Calculated properties

HSE06 run on wurtzite GaN (P63mc), Al on Ga's site next to Ca on Ga's site, charge 0, spin 1/2, about C1 symmetry, nucleus: Ga with 4 N at 1.93 to 1.96 Å, 1.96 Å from the atom with the most spin (remark: the isotropic part lacks core polarization) finished: ⁶⁹Ga principal hyperfine coupling constant (smallest in magnitude) = -93.8 MHz, ⁶⁹Ga A-tensor eigenvalue of intermediate magnitude = -96.9 MHz, principal value of A(⁶⁹Ga) with the greatest magnitude = -98.8 MHz
HSE06 run on monoclinic gallium oxide, lithium–lithium defect pair (Li_{i}–Li_{Ga}), charge 0, spin 1/2, on the Ga site with 4 O at a mean 1.84 Å, about C1 symmetry, nucleus: Ga with 4 O at 1.82 to 1.87 Å, 3.26 Å from the atom with the most spin (remark: a lower, rearranged state exists; the isotropic part lacks core polarization) finished: ⁶⁹Ga principal hyperfine coupling constant (smallest in magnitude) = -15.6 MHz, ⁶⁹Ga A-tensor eigenvalue of intermediate magnitude = -16.9 MHz, principal value of A(⁶⁹Ga) with the greatest magnitude = -17.2 MHz
HSE06 run on zinc-blende GaAs (F-43m), Si on As's site next to Zn on Ga's site, charge -1, spin 1/2, about C3v symmetry, nucleus: Ga with 1 Si at 2.38 Å and 3 As at 2.46 to 2.49 Å, 2.38 Å from the atom with the most spin, mean of 3 alike (remark: the isotropic part lacks core polarization) finished: ⁶⁹Ga principal hyperfine coupling constant (smallest in magnitude) = -7.62 MHz, ⁶⁹Ga A-tensor eigenvalue of intermediate magnitude = -18.1 MHz, principal value of A(⁶⁹Ga) with the greatest magnitude = -21.6 MHz